Simulation summary

a-Sb₂₄Si₂₀S₅₆ by r2SCAN+D3 (remark: a learned potential made the glass) → energy of formation per atom -0.432 eV atom⁻¹
a-Ge₄₀Ga₁₅Si₅S₄₀ by r2SCAN+D3 (remark: a learned potential made the glass) → energy of formation per atom -0.231 eV atom⁻¹
amorphous Al40.5Y36Si14.5Ti9 oxide by r2SCAN meta-GGA (remark: a learned potential made the glass) → energy of formation per atom -3.361 eV atom⁻¹
a-Ge₃₂As₁₄Ga₁₄S₄₀ by r2SCAN+D3 (remark: a learned potential made the glass) → energy of formation per atom -0.253 eV atom⁻¹
a-Si₁₈Ga₁₁S₇₁ by r2SCAN+D3 (remark: a learned potential made the glass) → energy of formation per atom -0.486 eV atom⁻¹
a-Ge₂₅Ga₁₅Si₁₀S₅₀ by r2SCAN+D3 (remark: a learned potential made the glass) → energy of formation per atom -0.395 eV atom⁻¹